Simulation summary

1. solid Hg(S2CNMe2)2, crystal of discrete molecules packed in C2/c, 2 f.u. in the primitive cell: rev-vdW-DF2 mean r(Hg–S) 2.422 Å, nearest S–H distance between neighboring molecules 2.69 Å, nearest S–C distance between neighboring molecules 3.43 Å, closest intermolecular S···S contact 3.65 Å, nearest Hg–S distance between neighboring molecules 3.31 Å